Computed values

We ran r²SCAN on rhombohedral NdOF (T = 600 K) and found that its frequency below which heat is carried (50%) is 69 cm-1 and its frequency below which heat is carried (90%) is 182 cm-1. When LiHF$_2$ [R$\bar{3}$m] is calculated with HSE, the electronic permittivity is 1.85, the refractive index is 1.36, the birefringence is 0.099, the reflectance below the gap is 0.023 and the electronic polarisability is 1.75 Å³ per formula unit. When LiHF2 (R-3m) is measured, the refractive index is 1.408 (at 589 nm, greatest principal value). We ran HSE06+SOC on electrons in Li2ZrF6 [C2/c] (remark: The electrons are so heavy that they may hop rather than move in bands, which the calculation assumes) and found that its Seebeck coefficient at 300 K (doping 1e+18 per cm³) is -781 μV/K, its Seebeck coefficient at 300 K (doping 1e+19 per cm³) is -582 μV/K, its Seebeck coefficient at 300 K (doping 1e+20 per cm³) is -384 μV/K and its Seebeck coefficient at 300 K (doping 1e+21 per cm³) is -185 μV/K. When hole transport in LaBi [Fm$\bar{3}$m] is calculated with HSE06+SOC, the highest power factor over relaxation time (300 K) is 3.7 ×10¹⁰ W/(m K² s), the highest power factor over relaxation time (600 K) is 9.5 ×10¹⁰ W/(m K² s) and the highest power factor over relaxation time (900 K) is 14 ×10¹⁰ W/(m K² s).